First-principles data

- amorphous GaZnO_x (Ga/Zn = 5/1), Ga atom (bonded to 5 O at 1.82 to 2.25 Å), defect-free, quenched sample 8: r2SCAN with semicore states (remark: such values missed their lab check; a learned potential made the glass) ⁷¹Ga quadrupolar coupling constant C_Q -26.9 MHz
- amorphous GaZnO_x (Ga/Zn = 2/1), Ga atom (bonded to 5 O; to 4 O without the defect; 2.43 Å from the defect) at interstitial H (charge +1; as a hydroxyl; nearest metals Ga at 2.4 Å, Zn at 2.5 Å, Zn at 2.6 Å, Ga at 2.7 Å and Ga at 3.0 Å): LAK on r2SCAN geometries (remark: such values missed their lab check; a learned potential made the glass; includes a lasting rearrangement of the glass) ⁷¹Ga quadrupolar coupling constant C_Q 25.8 MHz
- amorphous form of Ga2O3, Ga atom (bonded to 5 O; 2.53 Å from the defect) at interstitial H (charge -1; as a hydroxyl; nearest metals Ga at 2.4 Å, Ga at 2.5 Å, Ga at 2.7 Å, Ga at 3.3 Å and Ga at 3.3 Å): HSE06 on r2SCAN geometries (remark: such values missed their lab check; a learned potential made the glass; metals trap two of the electrons; includes a lasting rearrangement of the glass) ⁷¹Ga quadrupolar coupling constant C_Q -17.4 MHz
- a-InGaZnO (In:Ga:Zn = 1:4:1), Ga atom (bonded to 4 O and 1 H; to 5 O without the defect; 1.93 Å from the defect) at an O vacancy holding one H (charge -1; as H on metal; the missing O was bonded to 1 In and 2 Ga; nearest metals Ga at 1.8 Å, Ga at 2.0 Å, In at 2.5 Å, Zn at 3.3 Å and Ga at 3.4 Å): HSE06 on r2SCAN geometries (remark: such values missed their lab check; a learned potential made the glass; it may ionize in a larger cell; metals trap two of the electrons, and in HSE06 such forms are almost never as stable as charge +1; the sign means little, as η is near 1) ⁷¹Ga quadrupolar coupling constant C_Q -20.1 MHz